With rVV10, we obtain for a neutral Br vacancy defect in Br2 Hf1 I2 in #13 (30-atom supercell, referenced to the pure elements) (remark: doubtful: it relaxed to a cell whose proportions differ from the given one's by over 8%) a ΔE<sub>f</sub> of 3.2 eV.
Calculations on Li substituting for Zn (site 3 of 3) in ordered Mg<sub>0.25</sub>Zn<sub>0.75</sub>S<sub>0.75</sub>Te<sub>0.25</sub> in #6 (Li doping level: 16.7%) with WC yield a calculated E<sub>LUMO</sub> − E<sub>HOMO</sub> of 0.000 eV.
With HSEsol, we obtain for Ag3 Al2 Ni3 in #25 a density of states N(E) averaged over approximately E<sub>F</sub> ± 0.4 eV of 0.352 states/eV per atom.
Calculations on Hf substituting for Pt in L12-ordered CrPt<sub>3</sub> (site fraction 1/24) with HISS yield a density of states N(E) averaged over approximately E<sub>F</sub> ± 0.4 eV of 0.403 states/eV per atom, a near-E<sub>F</sub> spin polarization of 4.37 % and a maximum spin magnetic moment on a single atom of 3.500 μ_B.
Calculations on Te substituting for Bi (site 2 of 2) in As2 Bi3 La6 Sb1 in #2 (site fraction 1/9) with LDA (remark: doubtful: it includes the strain energy of another functional's geometry) yield an energy of substitution of -1.6 eV.
Calculations on a neutral N interstitial in Sr2Au in I4/mcm (24-atom cell) with r2SCAN yield a density of states N(E) averaged over approximately E<sub>F</sub> ± 0.4 eV of 0.627 states/eV per atom.
Calculations on a neutral Li interstitial in Al2 In1 N1 P2 in #119 (30-atom supercell, referenced to the pure elements) with r2SCAN yield a ΔE<sub>f</sub> of 0.2 eV.
Calculations on a neutral Sb vacancy defect (next to 1 Al and 3 In) in ordered In<sub>0.5</sub>Al<sub>0.5</sub>As<sub>0.625</sub>Sb<sub>0.375</sub> in #8 (supercell of 32 atoms) with r2SCAN yield an average outward displacement of the defect's nearest neighbors of -0.238 Å and a maximum change in position of a host atom of 0.447 Å.
Calculations on the (11-20) facet of Ga1 Y3 Zn2 in #164 (film thickness 10.0 Å) with vdW-DF (remark: doubtful: it includes the strain energy of another functional's geometry) yield a surface formation energy of 1.2 J m⁻².
Calculations on the (110) surface of Sc5RuAl4 in P4/mmm (7.0 Å film) with LDA (remark: doubtful: it includes the strain energy of another functional's geometry) yield a surface formation energy of 1.8 J m⁻².
Calculations on Cd substituting for Zn (next to 4 Te) in ordered Hg<sub>0.5</sub>Zn<sub>0.5</sub>Se<sub>0.5</sub>Te<sub>0.5</sub> in #115 (site fraction 1/8) with GW (G0W0@r2SCAN) yield a calculated maximum bandgap in the neighbourhood of the Fermi energy of 0.512 eV and a calculated E<sub>LUMO</sub> − E<sub>HOMO</sub> of 0.512 eV.
Calculations on ordered Cr<sub>3</sub>Sn<sub>0.75</sub>Si<sub>0.25</sub> in #202 with r2SCAN yield a formation energy per atom of 0.3 eV per atom.